Calculations on SnCuW₂ [P2₁/m] with r²SCAN yield a net magnetic moment of 0.0 μB/atom.